Compound & Symmetry & System & Theory & Calculated VBM–CBM gap [eV] \\
\hline
Y$_5$Ir$_4$Ni (110) & No. 123 & 4.7 Å thick layer & PBEsol & 0.00 \\